DFT results

Neutral interstitial H (H_{i}) in Pt8Cu (I4/mmm, no. 139) (27-site supercell) was studied in r2SCAN meta-GGA, where its density of states N(E) averaged over approximately EF ± 0.4 eV equals 1.120 states/eV per atom. A neutral Rh-on-Sn antisite in YRh3Sn2 (P6mm) (36-atom cell) was studied in DFT-LDA, where its density of states N(E) averaged over approximately EF ± 0.4 eV equals 0.537 states/eV per atom. Within DFT (PBEsol), Pd4AuAl (C2/m, no. 12) is found to have a density of states N(E) averaged over approximately EF ± 0.4 eV of 0.584 states/eV per atom. Within HISS, substitutional Si on the Bi site (Si_{Bi}) in AuBiOS (Cmme, no. 67) (1-in-8 replacement) is found to have a density of states N(E) averaged over approximately EF ± 0.4 eV of 0.081 states/eV per atom. Substitutional Ni on the Pt site (Ni_{Pt}) in Ba2PtZn2 (C2/m, no. 12) (1-in-6 replacement) was studied in HSE06 hybrid DFT, where its density of states N(E) averaged over approximately EF ± 0.4 eV equals 0.559 states/eV per atom. Within r2SCAN+D3(BJ)-ATM, Hf4AuGeC2 (Amm2, no. 38) is found to have a density of states N(E) averaged over approximately EF ± 0.4 eV of 0.414 states/eV per atom. A neutral native Pd interstitial (Pd_{i}) in Pd3S8 (R-3, no. 148) (33-site supercell) was studied in DFT (PBEsol), where its density of states N(E) averaged over approximately EF ± 0.4 eV equals 0.530 states/eV per atom. Within HSE06 hybrid DFT, B substituting for S in Hf2S (P63/mmc) (1 in 8) is found to have a density of states N(E) averaged over approximately EF ± 0.4 eV of 0.242 states/eV per atom.